ordered Cd0.2Zn0.8Te in R3m by Stillinger-Weber (force field) => min. optical phonon freq. at Γ (imag. as negative) 30.43 cm⁻¹
PbGe9 in Imm2 by GFN1-xTB (tight binding) => min. optical phonon freq. at Γ (imag. as negative) 29.28 cm⁻¹
SnSi7 in Pm by PBE => min. optical phonon freq. at Γ (imag. as negative) 40.77 cm⁻¹
ordered PbGe2.5Si2.5 in P3m1 by MACE-MPA-0 (machine-learned potential) => min. optical phonon freq. at Γ (imag. as negative) 27.11 cm⁻¹